Calculated properties

Formula  Space group  Case  Functional  Result
Hf2TiNi4Ge4  Immm  neutral Ti-on-Ni antisite, 33-atom cell  r2SCAN+rVV10  density of states N(E) averaged over approximately EF ± 0.4 eV 0.513 states/eV per atom
Rh4Co  I4/m, tetragonal  neutral cobalt vacancy defect (Vac_{Co}), 30-atom cell  DFT (PBEsol)  density of states N(E) averaged over approximately EF ± 0.4 eV 1.400 states/eV per atom; degree of spin polarisation around EF -2.56 %; net μ_spin per cell 9.856 Bohr magnetons; maximum site-projected spin moment 1.619 Bohr magnetons
Zr2TiN  Immm, orthorhombic  neutral interstitial hydrogen atom (H_{i}), 36-atom cell  r2SCAN+SOC  density of states N(E) averaged over approximately EF ± 0.4 eV 0.660 states/eV per atom
MgPd7Sb2As2  C2/m, monoclinic  -  DFT (r2SCAN)  density of states N(E) averaged over approximately EF ± 0.4 eV 0.423 states/eV per atom